CCHCH₂CCCH₂CH₂CO* dissociation to CCHCHCCCH₂CH₂CO* + H* at the (0001) surface of ruthenium
functional: optB88-vdW//rev-vdW-DF2
remark: not checked against measurements
reaction energy for separately adsorbed reactants and products: -0.03 eV